Calculated properties

orthorhombic Ti₃Pd₂PtGe₂Si (space group Amm2, No. 38) / PBEsol / formation energy referenced to the P6̄2m phases of Ti₃Pd₃Ge₂Si and Ti₃Pt₃Ge₂Si -5.147 meV per atom
Ti3PdPt2Ge2Si (space group Amm2) / r2SCAN-L / formation energy referenced to the P6̄2m phases of Ti₃Pd₃Ge₂Si and Ti₃Pt₃Ge₂Si -4.881 meV per atom